First-principles data

| Formula | System | Functional | Remark | Result |
|---|---|---|---|---|
| substitutional Cl on the O site in amorphous Ga-Zn-O (Ga:Zn = 1:1) | site: O, original bonds: O–Ga 1.85 Å, O–Ga 1.89 Å, O–Zn 1.97 Å | HSE06 | a learned potential made the glass; not checked against measurements; one site in one model | O-vacancy filling reaction energy vs. ½Cl2 (q_empty = 0, q_filled = +1, E_F at CBM, favorable below zero) -1.58 eV; O-vacancy filling reaction energy vs. ½Cl2 (q_empty = +2, q_filled = +1, E_F at CBM, favorable below zero) -1.97 eV |
| chlorine-on-oxygen substitutional defect in amorphous indium-gallium-zinc oxide (In:Ga:Zn molar ratio of 1:3:6) | site: O, original bonds: O–Ga 1.82 Å, O–Ga 1.83 Å, O–Zn 1.98 Å | r2SCAN | a learned potential made the glass; not checked against measurements; one site in one model; includes a lasting rearrangement of the glass | O-vacancy filling reaction energy vs. ½Cl2 (q_empty = 0, q_filled = +1, E_F at CBM, favorable below zero) -1.36 eV; O-vacancy filling reaction energy vs. ½Cl2 (q_empty = +2, q_filled = +1, E_F at CBM, favorable below zero) -2.17 eV |
| substitutional F on the O site in amorphous Ga-Zn-O (Ga:Zn = 2:1) | mean of the values at the individual sites | r2SCAN | a learned potential made the glass; not checked against measurements | O-vacancy filling reaction energy vs. ½F2 (q_empty = 0, q_filled = +1, E_F at CBM, favorable below zero) -4.34 eV; O-vacancy filling reaction energy vs. ½F2 (q_empty = +2, q_filled = +1, E_F at CBM, favorable below zero) -4.78 eV |
| substitutional Cl on the O site in amorphous Ga-Zn-O (Ga:Zn = 1:5) | site: O, original bonds: O–Ga 1.80 Å, O–Ga 1.82 Å, O–Zn 1.96 Å | DD-PBE0 | a learned potential made the glass; not checked against measurements; one site in one model; includes a lasting rearrangement of the glass | O-vacancy filling reaction energy vs. ½Cl2 (q_empty = 0, q_filled = +1, E_F at CBM, favorable below zero) -1.39 eV; O-vacancy filling reaction energy vs. ½Cl2 (q_empty = +2, q_filled = +1, E_F at CBM, favorable below zero) -3.97 eV |
| substitutional Cl on the O site in amorphous In-Ga-O (In:Ga = 3:1) | mean of the values at the individual sites | r2SCAN | a learned potential made the glass; not checked against measurements | O-vacancy filling reaction energy vs. ½Cl2 (q_empty = +2, q_filled = +1, E_F at CBM, favorable below zero) -1.14 eV |
| substitutional N on the O site in amorphous Ga-Zn-O (Ga:Zn = 5:1) | mean of the values at the individual sites | DD-PBE0 | a learned potential made the glass; not checked against measurements, and a related check on crystals missed | O-vacancy filling reaction energy vs. ½N2 (q_empty = 0, q_filled = -1, E_F at CBM, favorable below zero) -1.22 eV |